Simulation summary

Compound & Symmetry & Theory & R2SCAN gap without the coupling [eV] \\
\hline
NaH$_2$PO$_4$·2H$_2$O & #19 & r2SCAN & 6.02 \\
CaMg$_{30}$ZnO$_{32}$ & #123 & r2SCAN & 4.96 \\
Sn$_3$GeO$_5$ & #4 & r2SCAN & 1.88 \\
LiCaRhF$_6$ & #163 & r2SCAN & 2.82 \\
C$_{13}$H$_8$ClNO$_3$ & #2 & r2SCAN & 2.15 \\
Fr$_2$NaAsF$_6$ & #225 & r2SCAN & 5.01 \\
CdBeO2 & Pna21 & r2SCAN & 1.91 \\
Na$_3$In$_2$GaO$_6$ & #12 & r2SCAN & 2.97 \\
LiLa2ScS5 & Cmc21 & r2SCAN & 1.13 \\
SrTi(AsO$_4$)$_2$ & #147 & r2SCAN & 3.03 \\
CsLuZnSe$_3$ & #63 & r2SCAN & 2.60 \\
Ba8P3NCl4 & R-3m & r2SCAN & 1.22 \\
LaAgPF & #129 & r2SCAN & 0.23 \\
Y$_2$PoO$_2$ & #139 & r2SCAN & 1.07 \\
LiCdPaS4 & Imma & r2SCAN & 1.56 \\
C$_6$H$_{16}$O$_4$SSn & #2 & r2SCAN & 5.20 \\